Simulation summary

At the rev-vdW-DF2 level, the transition-state structure for O diffusing into NiAl(110) (Al/Ni termination) (the most weakly bound atom of an adsorbed layer of 5.7 O atoms/nm² (4 per cell), with the others left on the surface, between its most stable site on the surface and that up to 2.15 Å deep) (remark: the saddle leads to a state with another adatom moved) shows a largest atomic displacement in the host lattice caused by all the cell's oxygen atoms together of 0.63 Å and a host-lattice strain energy per cell due to all O atoms of 1.82 eV.
According to HSE06, Si on the N site adjacent to Ti replacing Si (Si_N–Ti_Si) in β-silicon nitride in No. 176 (charge 0, spin 1/2, on the N site with 3 Si at a mean 1.73 Å, about Cs symmetry, nucleus: Si with 4 N at 1.72 to 1.73 Å, 3.53 Å from the atom with the most spin, mean of 2 alike) (remark: the isotropic part lacks core polarization) has a weakest principal silicon-29 hyperfine coupling of -12.2 MHz, a middle principal silicon-29 HFC value by magnitude of -12.8 MHz and a largest-magnitude principal value of the ²⁹Si hyperfine tensor of -14.4 MHz.
According to HSE06-D3(BJ) on r2SCAN+rVV10 geometries, one N atom on free-standing monolayer h-BN with a four-atom hole (one N and its three neighbours) (remark: barely checked against measurements) has an energy required to remove the atom from its most stable site to the free-atom state of 7.35 eV, a deepest-site binding energy relative to ½ N2 (negative if favourable) of -2.48 eV and an energy relative to an adatom on the pristine sheet, at its deepest site of -7.15 eV.
According to r2SCAN+rVV10//rev-vdW-DF2, the surface reaction cyclo[C(CH2CH3)CH2CH2CH2CH](ads) → cyclo[C(CH2CH3)CH2CH2CHCH](ads) + H(ads) on Ir(100) (remark: not checked against measurements) has an energy change of the surface reaction, each species adsorbed on its own of -0.64 eV.
According to r2SCAN+rVV10 on rescaled rev-vdW-DF2 geometries, a subsurface Cl interstitial in RuAl(110) (Al/Ru termination) (1.3 Cl atoms/nm², most stable site 2.15 to 4.3 Å deep) (remark: the same calculation in rev-vdW-DF2 missed its lab check on pure metals; the slab may have a lower magnetic state; metastable, as a structure with a displaced host atom lies lower) has an E_abs of Cl (gas ref. HCl − 0.5 H2, exothermic negative) of 5.02 eV and an energy referenced to chlorine adsorbed on the surface of 6.55 eV.
At the r2SCAN level, a Zn atom (bonded to 4 O; to 5 O without the defect; 2.36 Å from the defect) at an O vacancy holding one H (charge +1; as H on metal; the missing O was bonded to 2 Ga and 2 Zn; nearest metals Ga at 2.2 Å, Zn at 2.4 Å, Ga at 2.4 Å, Zn at 2.6 Å and Ga at 3.5 Å) in a-Ga-Zn-O (cation ratio Ga:Zn = 2:1) (remark: such values missed their lab check; a learned potential made the glass) shows a nuclear quadrupole coupling constant C_Q of ⁶⁷Zn of -23.2 MHz and a ηQ of 0.09.
According to ωB97X-D3(BJ), gaseous SiHI2OC(CH3)(O) has a μ_tot of 2.55 D.
According to r2SCAN, diffusion of interstitial Br in W (tungsten) in No. 223 (at the highest saddle for diffusion in three dimensions, Br next to 5 W, host W displaced off the lattice sites) has a shortest Br-W interatomic distance of 2.22 Å, an off-centre distance of bromine from the closest ideal tungsten site (vacated) of 1.35 Å and a bromine hopping distance of 2.53 Å.